{"formula": "H interstitial defect near the HfO2–GaAs(110) interface", "case": "0.2 Å into the GaAs from interface 2, the lower (110) face of GaAs against HfO2, bonded to 1 O at charge +1, bonded to 2 Hf at charge -1", "xc": "HISS", "remark": "one site in one model; one charge is only metastable; the same calculation in HSE06 missed its lab check", "+1/0 trap level above the GaAs valence band edge [eV]": 1.72}
{"formula": "oxygen vacancy (V_O) close to the interface of gallium-terminated GaAs(001) with Al2O3", "case": "1.3 Å into the amorphous Al2O3 from interface 2, the lower cation-terminated (001) face of GaAs against Al2O3, at a site bonded to 2 Al + 1 Ga", "xc": "TASK", "remark": "one site in one model; the same calculation in HSE06 missed its lab check", "+1/0 trap level above the GaAs valence band edge [eV]": 0.74}
{"formula": "an As vacancy near the interface of pseudomorphic Al0.25Ga0.75As on GaAs(001)", "case": "0.7 Å into the GaAs from interface 1, at a site bonded to 4 Ga", "xc": "HSE06", "remark": "one site in one model; a metastable level; this method missed its lab check", "+3/+2 trap level above the GaAs valence band edge [eV]": 0.08, "distance below the GaAs CBM of the Fermi level at which charge states +3 and +2 have equal formation energy [eV]": 1.17, "+3/+2 trap level above the Al0.25Ga0.75As valence band edge [eV]": 0.22, "distance below the Al0.25Ga0.75As CBM of the Fermi level at which charge states +3 and +2 have equal formation energy [eV]": 1.35, "+1/0 trap level above the GaAs valence band edge [eV]": 0.75, "distance below the GaAs CBM of the Fermi level at which charge states +1 and 0 have equal formation energy [eV]": 0.50}